Calculated properties

1. ligand-exchange intermediate for WO(CH3)2F2(g) + Al(CH3)3(g) → WO(CH3)3F(g) + Al(CH3)2F(g), singlet, with both the old and the new bonds: ωB97M-V//ωB97X-D3(BJ) (ωB97X-V for some structures) (remark: not checked against measurements) enthalpy minus the summed enthalpies of the isolated reactants, all at 298 K -100.2 kJ mol⁻¹
2. reactant complex of the gas-phase abstraction TaH3Cp2 + Br → TaH2Cp2 + HBr, doublet: r2SCAN-D4//ωB97X-D3(BJ) (remark: not checked against measurements; strong spin-orbit coupling is left out) enthalpy minus the summed enthalpies of the isolated reactants, all at 298 K 9.8 kJ mol⁻¹
3. the reactant complex of the gas-phase protolysis WBr5 + (CH3)3CNH2 → W((CH3)3CNH)Br4 + HBr, doublet: PBE0-D3(BJ)//ωB97X-D3(BJ) (remark: not checked against measurements; strong spin-orbit coupling is left out) enthalpy minus the summed enthalpies of the isolated reactants, all at 298 K -119.3 kJ mol⁻¹
4. ligand-exchange intermediate for TaHCl4(g) + BH3(g) → TaH2Cl3(g) + BH2Cl(g), singlet, with both the old and the new bonds: ωB97M-V//ωB97X-D3(BJ) (remark: not checked against measurements) enthalpy minus the summed enthalpies of the isolated reactants, all at 298 K -78.6 kJ mol⁻¹
5. the product complex of the gas-phase abstraction Rh(cod)Cp + F → Rh(cyclo[CH2CH2CHCHCH2CHCHCH])Cp + HF, doublet; cod: 1,5-cyclooctadiene: r2SCAN-D4//ωB97X-D3(BJ) (remark: not checked against measurements) enthalpy minus the summed enthalpies of the isolated reactants, all at 298 K -240.6 kJ mol⁻¹
6. product complex of the gas-phase protolysis Ni(CH2CHCH2)Cp + HBr → NiCpBr + CH3CHCH2, singlet: PBE0-D3(BJ)//ωB97X-D3(BJ) (remark: not checked against measurements) enthalpy minus the summed enthalpies of the isolated reactants, all at 298 K -115.4 kJ mol⁻¹
7. encounter complex of Pt(CH3)2(CO) and SiH2Cl2 en route to the oxidative-addition product PtH(SiHCl2)(CH3)2(CO) in the gas phase, singlet: r2SCAN-D4//ωB97X-D3(BJ) (remark: not checked against measurements) enthalpy minus the summed enthalpies of the isolated reactants, all at 298 K -48.0 kJ mol⁻¹
8. reactant complex of the gas-phase oxidative addition IrCp + CH3CH2I → Ir(C2H5)CpI, triplet: PBE0-D3(BJ)//ωB97X-D3(BJ) (remark: not checked against measurements; strong spin-orbit coupling is left out) enthalpy minus the summed enthalpies of the isolated reactants, all at 298 K -155.0 kJ mol⁻¹
9. reactant complex of the gas-phase ligand exchange Ni(acac)2 + SiH2I2 → Ni(acac)I + SiH2IOC(CH3)(CHC(CH3)(O)), triplet; acac: acetylacetonate: ωB97M-V//ωB97X-D3(BJ) (ωB97X-V for some structures) (remark: not checked against measurements; a ground state's spin is unsure) enthalpy minus the summed enthalpies of the isolated reactants, all at 298 K -37.2 kJ mol⁻¹
10. product complex of the gas-phase protolysis MnCp2 + HCOOH → Mn(HCOO)Cp + CpH, sextet: r2SCAN-D4//ωB97X-D3(BJ) (remark: not checked against measurements; a ground state's spin is unsure) enthalpy minus the summed enthalpies of the isolated reactants, all at 298 K -76.4 kJ mol⁻¹
11. ligand-exchange intermediate for TaI5(g) + TiCl4(g) → TaClI4(g) + TiCl3I(g), singlet, with both the old and the new bonds: PBE0-D3(BJ)//ωB97X-D3(BJ) (remark: not checked against measurements) enthalpy minus the summed enthalpies of the isolated reactants, all at 298 K -34.0 kJ mol⁻¹
12. the product complex of the gas-phase ligand exchange TaH(CH3O)4 + AlH3 → TaH2(CH3O)3 + AlH2(CH3O), singlet: PW6B95-D3(BJ)//ωB97X-D3(BJ) (remark: not checked against measurements) enthalpy minus the summed enthalpies of the isolated reactants, all at 298 K -159.7 kJ mol⁻¹
13. the reactant complex of the gas-phase protolysis GeCl4 + HN(CH3)2 → GeCl3N(CH3)2 + HCl, singlet: r2SCAN-D4//ωB97X-D3(BJ) (remark: not checked against measurements) enthalpy minus the summed enthalpies of the isolated reactants, all at 298 K -37.0 kJ mol⁻¹
14. reactant complex of the gas-phase protolysis MoCp2Cl2 + CH3OH → Mo(CH3O)CpCl2 + CpH, singlet: PW6B95-D3(BJ)//ωB97X-D3(BJ) (remark: not checked against measurements) enthalpy minus the summed enthalpies of the isolated reactants, all at 298 K -39.9 kJ mol⁻¹
15. intermediate of the gas-phase ligand exchange Ir(CH2CHCHCH2)Cp + AlCl3 → Ir(CH2CHCHCH2)Cl + AlCpCl2, singlet, with both the old and the new bonds: ωB97M-V//ωB97X-D3(BJ) (remark: not checked against measurements) enthalpy minus the summed enthalpies of the isolated reactants, all at 298 K 2.9 kJ mol⁻¹
16. ligand-exchange intermediate for Rh(CH3)2Cl(g) + Al(CH3)3(g) → Rh(CH3)3(g) + Al(CH3)2Cl(g), singlet, with both the old and the new bonds: PW6B95-D3(BJ)//ωB97X-D3(BJ) (remark: not checked against measurements) enthalpy minus the summed enthalpies of the isolated reactants, all at 298 K -184.2 kJ mol⁻¹
17. pre-reactive complex for the protonolysis reaction Al(CH3)F2 + HF → AlF3 + CH4 in the gas phase, singlet: r2SCAN-D4//ωB97X-D3(BJ) (remark: not checked against measurements) enthalpy minus the summed enthalpies of the isolated reactants, all at 298 K -59.5 kJ mol⁻¹
18. the reactant complex of the gas-phase oxidative addition RhCp(CO) + HBr → RhHCpBr(CO), singlet: PBE0-D3(BJ)//ωB97X-D3(BJ) (remark: not checked against measurements) enthalpy minus the summed enthalpies of the isolated reactants, all at 298 K -79.1 kJ mol⁻¹
19. the product complex of the gas-phase ligand exchange RhCl(CO)2 + BBr3 → RhBr(CO)2 + BBr2Cl, singlet: PBE0-D3(BJ)//ωB97X-D3(BJ) (remark: not checked against measurements) enthalpy minus the summed enthalpies of the isolated reactants, all at 298 K -138.4 kJ mol⁻¹
20. an intermediate of the gas-phase ligand exchange ScCp2Cl + Zn(C2H5)2 → Sc(C2H5)Cp2 + Zn(C2H5)Cl, singlet, with both the old and the new bonds, off the path: r2SCAN-D4//ωB97X-D3(BJ) (remark: not checked against measurements) enthalpy minus the summed enthalpies of the isolated reactants, all at 298 K -77.0 kJ mol⁻¹
21. ligand-exchange intermediate for MoH(O)2Br(g) + AlH3(g) → MoH2(O)2(g) + AlH2Br(g), singlet, whose only reacting bonds are the old Mo-Br and the new Mo-H: ωB97M-V//ωB97X-D3(BJ) (remark: not checked against measurements) enthalpy minus the summed enthalpies of the isolated reactants, all at 298 K -182.2 kJ mol⁻¹
22. ligand-exchange intermediate for Rh(CH3)F5(g) + Al(CH3)3(g) → Rh(CH3)2F4(g) + Al(CH3)2F(g), quartet, whose only reacting bonds are the old Al-C and the new Al-F, off the path: PBE0-D3(BJ)//ωB97X-D3(BJ) (remark: not checked against measurements; a species has a lower, rearranged form; a species is a high-lying quartet, not what would really form) enthalpy minus the summed enthalpies of the isolated reactants, all at 298 K -453.1 kJ mol⁻¹
23. gas-phase intermediate on the protolysis route from Ta(OH)3I2 + H2O to Ta(OH)4I + HI, singlet, whose only reacting bonds are the old H-O and the new Ta-O: ωB97M-V//ωB97X-D3(BJ) (remark: not checked against measurements) enthalpy minus the summed enthalpies of the isolated reactants, all at 298 K -27.4 kJ mol⁻¹
24. reactant complex of the gas-phase protolysis Ta((CH3)3CN)(N(CH3)2)3 + H2O2 → Ta((CH3)3CN)(N(CH3)2)2(OOH) + HN(CH3)2, singlet: ωB97M-V//ωB97X-D3(BJ) (remark: not checked against measurements) enthalpy minus the summed enthalpies of the isolated reactants, all at 298 K -35.5 kJ mol⁻¹